| formula | system | theory | remark | result |
|---|---|---|---|---|
| NbCl5 on a free-standing MoS2 monolayer | not dissociated, surface concentration 0.72E14 cm-2 | rev-vdW-DF2//r2SCAN+rVV10 | not checked against measurements | binding energy to the surface (negative if bound) -0.44 eV |
| F* on Ru(0001) with 9.8 pre-adsorbed O* per nm² | in-plane cell area 1.02 nm² | rev-vdW-DF2 | this method missed its lab check on clean surfaces | ΔE_ads (negative for stable adsorption) -3.94 eV; ΔE_ads relative to the clean surface (positive = weaker adsorption) 0.34 eV |
| adsorbed XeF2 on a fluorinated wz-ZnO (10-10) surface carrying 11.9 F atoms per nm² | not dissociated, surface concentration 0.75E14 cm-2 | HSE06-D3//r2SCAN+rVV10 | not checked against measurements; the surface is metastable, as it has a lower form; at best metastable, as a reacted form is lower in r2SCAN+rVV10 | binding energy to the surface (negative if bound) -0.62 eV |
| HfI4 adsorbed on a-Si2N2O (1.7 NH2 nm⁻², 3.4 OH nm⁻², 3.4 NH nm⁻²) | not dissociated, surface concentration 0.85E14 cm-2 | ωB97M-V//r2SCAN+rVV10 | not checked against measurements; one small patch, and a learned potential made the glass; the surface is metastable, as it has a lower form; a bond of the surface opens | binding energy to the surface (negative if bound) -1.84 eV |
| MoO2I2/MoSi2(10-11) (hexagonal phase, Si termination) | - | optB88-vdW//rev-vdW-DF2 | the same calculation in rev-vdW-DF2 missed its lab check | ΔE_ads (negative for stable adsorption) -3.61 eV; formation energy referenced to solid Mo and gas-phase HI, H2O and H2 -4.52 eV |
| 1,2,4-triazole adsorbed on bare Co(0001) | not dissociated, surface concentration 1.19E14 cm-2 | vdW-DF2 | the same calculation in r2SCAN+rVV10 missed its lab check | binding energy to the surface (negative if bound) -0.75 eV |
| atomic F adsorbed on Si(111), with one CH3 on each top Si atom | adsorbate surface density 0.87 × 10¹⁸ m⁻² | rev-vdW-DF2//r2SCAN+rVV10 | not checked against measurements; a bond of the surface opens | binding energy to the surface (negative if bound) -3.10 eV; adsorption energy relative to ½ F2 -1.92 eV |
| AlMe2Cl adsorbed on α-cristobalite SiO2(101) with 4.9 Cl per nm² | not dissociated, surface concentration 0.61E14 cm-2 | r2SCAN+rVV10 | not checked against measurements; counts from the monomer, though the vapour can be largely dimers; at best metastable, as a reacted form is lower in r2SCAN+rVV10 | binding energy to the surface (negative if bound) -0.49 eV |
| O/rutile-GeO2(110) (clean surface) | adsorbate surface density 0.93 × 10¹⁸ m⁻² | HSE06-D3//r2SCAN+rVV10 | not checked against measurements; depends on the slab's thickness | binding energy to the surface (negative if bound) -1.46 eV; adsorption energy relative to ½ O2 1.25 eV |
| AsH3 adsorbed on amorphous InGaZnO4 with 6.9 OH per nm² | coverage 0.86 per nm², intact | ωB97M-V//r2SCAN+rVV10 | not checked against measurements; one small patch, and a learned potential made the glass; the surface is metastable, as it has a lower form | binding energy to the surface (negative if bound) -0.46 eV |
| WCl5 adsorbed at the hydroxylated (001) surface of anatase TiO2, with a terminal OH density of 4.7 nm⁻² | not dissociated, surface concentration 0.78E14 cm-2 | rev-vdW-DF2//r2SCAN+rVV10 | not checked against measurements; the real surface's reconstruction is left out; a bond of the surface opens | binding energy to the surface (negative if bound) -1.67 eV |
| atomic H adsorbed on amorphous HfO2 with 6.7 F per nm² | adsorbate surface density 0.84 × 10¹⁸ m⁻² | HSE06-D3//r2SCAN+rVV10 | not checked against measurements; one small patch, and a learned potential made the glass; the surface is metastable, as it has a lower form | binding energy to the surface (negative if bound) -0.83 eV; adsorption energy relative to ½ H2 1.44 eV |
| SiCl4 on GaAs(110) where each outermost Ga holds one OH and each outermost As holds one H | not dissociated, surface concentration 0.74E14 cm-2 | RPBE-D3//r2SCAN+rVV10 | not checked against measurements; the surface is metastable, as it has a lower form; at best metastable, as a reacted form is lower in r2SCAN+rVV10 | binding energy to the surface (negative if bound) -0.34 eV |
| adsorbed N2 on a bare β-Ga2O3 (010) surface | not dissociated, surface concentration 0.73E14 cm-2 | RPBE-D3//r2SCAN+rVV10 | the surface is metastable, as it has a lower form | binding energy to the surface (negative if bound) -0.21 eV |
| iPrOH adsorbed on bare Rh(111) | not dissociated, surface concentration 1.01E14 cm-2 | rev-vdW-DF2 | the same calculation in r2SCAN+rVV10 missed its lab check | binding energy to the surface (negative if bound) -0.83 eV |
| NHNH adsorbed on (10-11)-oriented ε-TaN terminated by nitrogen atoms | - | rev-vdW-DF2 | this method missed its lab check | ΔE_ads (negative for stable adsorption) -4.55 eV; formation energy w.r.t. NH3(g) + H2(g) -1.30 eV |